Computed values

| compound | theory | remark | result |
|---|---|---|---|
| Pd3Te2(110) (Cmcm)/LaSeF(10-10) (P6_3/mmc) interface | r2SCAN+rVV10 | - | shortest interfacial contact distance 2.33 Å; interface dipole potential step ΔV 0.327 eV |
| Zr2N2S(10-10) (P6_3/mmc) with a Dy(10-11) (P6_3/mmc) overlayer, fit 2 | r2SCAN+rVV10 with HSE06 band edges | this method failed a lab check: a barrier's change between two metals on one substrate; 4f levels left out | electron barrier height 0.0559 eV; hole barrier height 1.38 eV |
| Ag(111)/MgF2(101) (rutile type) | r2SCAN+rVV10 | - | equilibrium interface separation deq 2.48 Å |
| GdGaO3(110) (Pnma)/MoS2(0001) (R3m) interface | r2SCAN+rVV10 | - | work of separation per unit area 0.382 J/m²; shortest interfacial contact distance 2.90 Å; interface dipole potential step ΔV 0.0437 eV |
| Co(10-11) (P6_3/mmc)/Cu2CdSiTe4(110) (I-42m) interface | r2SCAN+rVV10 | - | shortest interfacial contact distance 2.44 Å; interface dipole potential step ΔV 0.399 eV |
| In(110) (I4/mmm)/Ir4Si5(001) (P2_1/m) interface | r2SCAN+rVV10 | - | work of separation per unit area 2.28 J/m²; shortest interfacial contact distance 2.76 Å; work function of In minus that of Ir4Si5 -0.566 eV |
| Cu3Ge(100) (Pmmn)/BeO(10-10) (P6_3mc) interface | r2SCAN+rVV10 | this method failed a lab check: work of separation | work of separation per unit area 0.867 J/m² |
| GaSb(110) (F-43m)/CaO(100) (Fm-3m) stack | r2SCAN+rVV10 with HSE06 band edges | - | valence band discontinuity ΔEv (positive if higher in GaSb) 2.24 eV; conduction band discontinuity ΔEc (positive if higher in GaSb) -2.45 eV |
| RuAl(110)/CaO(001) (rock salt type) | r2SCAN+rVV10 | - | equilibrium interface separation deq 2.45 Å |
| CaTiO3(100) (Pnma)/Si(110) (Fd-3m) stack, fit 3 | r2SCAN+rVV10 with HSE06 band edges | - | valence band discontinuity ΔEv (positive if higher in CaTiO3) -2.74 eV; conduction band discontinuity ΔEc (positive if higher in CaTiO3) 0.0719 eV |
| La2O2Te(101) (I4/mmm) with a MnAs(10-10) (P6_3/mmc) overlayer | r2SCAN+rVV10 with HSE06 band edges | this method failed a lab check: a barrier's change between two metals on one substrate | electron barrier height 2.60 eV; hole barrier height 0.0142 eV |
| F-43m InAs(110) on I4/mmm Ba2SnO4(001) | r2SCAN+rVV10 | - | work of separation per unit area 0.481 J/m²; shortest interfacial contact distance 2.18 Å; interface dipole potential step ΔV 2.45 eV |